When Rh2Cd5 [Pbam] is calculated with r²SCAN, the density of states within about 0.4 eV of the Fermi level is 0.373 states/eV per atom.
When copper cobaltite [Fd-3m] is calculated with HSE, the density of states within about 0.4 eV of the Fermi level is 0.000 states/eV per atom and the largest spin moment on one atom is 0.787 μB.
When Ta_{Zr} in CrB-type ZrAl [Cmcm] (substitution level 1/12) is calculated with r²SCAN, the density of states within about 0.4 eV of the Fermi level is 0.630 states/eV per atom.
When Hf_{Ru} (site 1 of 2) in nine-layer rhombohedral barium ruthenate (substitution level 1/6) is calculated with GGA-PBEsol, the density of states within about 0.4 eV of the Fermi level is 0.553 states/eV per atom.
We ran r²SCAN on Ca_{La} (15-fold site) in La4Pd2Sn5 [C2/m] (substitution level 1/12) and found that its density of states within about 0.4 eV of the Fermi level is 0.476 states/eV per atom.
When Ba2FeBiO6 [I4/mmm] is calculated with GGA-PBEsol (remark: not the ground state), the density of states within about 0.4 eV of the Fermi level is 0.242 states/eV per atom, the spin polarisation near the Fermi level is -77.07 % and the largest spin moment on one atom is 2.411 μB.
We ran HSE on Ta_{Ti} in ZrTiIr2Co2Zn2 [P-4m2] (substitution level 1/4) (remark: doubtful: the average over energy may be far from the value at the Fermi level itself, and can even change the other way) and found that its density of states within about 0.4 eV of the Fermi level is 0.296 states/eV per atom.
We ran DFT-LDA on Sr2Ca3Pd2 [P-1] and found that its density of states within about 0.4 eV of the Fermi level is 0.531 states/eV per atom.